Computed values

* Si(110), with one H on each top Si atom, etch step (*Si)SiF3 + HCl(g) → *SiH + SiClF3(g) (HCl breaking the last Si-Si back bond; once the site has reacted with 2 HF), 1.25 nm² cell: transition-state theory on rev-vdW-DF2//r2SCAN+rVV10 (remark: r2SCAN+rVV10 missed its lab check on barriers; a lower path may exist) log10 of the rate of crossing the barrier in s⁻¹ (from the gas at 1 Torr, per free site, 25 °C) -36.0, log10 of the rate of crossing the barrier in s⁻¹ (from the gas at 1 Torr, per free site, 250 °C) -19.5, log10 of the rate of crossing the barrier in s⁻¹ (from the gas at 1 Torr, per free site, 600 °C) -10.5, log10 of the rate constant of crossing the barrier in s⁻¹ (from the adsorbed state, 25 °C) -29.7, log10 of the rate constant of crossing the barrier in s⁻¹ (from the adsorbed state, 250 °C) -12.2